Pb5S2SeTe2 in I4mm; GW (G₀W₀@r²SCAN); computed minimum direct energy gap: 1.011 eV; median energy of optical transitions: 2.921 eV
Al2ClBr5 in Pm; TASK; computed minimum direct energy gap: 6.766 eV
C₆H₅NO₃ in P2₁/m, external pressure of 1 GPa; rVV10; computed minimum direct energy gap: 2.552 eV
Li₉NTe₃ in Pm-3m; DFT-HSE06; computed minimum direct energy gap: 2.689 eV